r2SCAN+rVV10 predicts that the (110) surface of Ta$_2$FeCoGeSb (I2$_1$2$_1$2$_1$, No. 24) (no spin) (remark: may be polar) has an E$_{surf}$ of 2.7 J/m².
r²SCAN gives the (001) surface of Zr4As2O13 (C2) an E$_{surf}$ of 0.8 J/m².
PBEsol predicts that the (001) surface of SrCoAl$_4$ (Pmma, No. 51) (no spin) has an E$_{surf}$ of 1.0 J/m².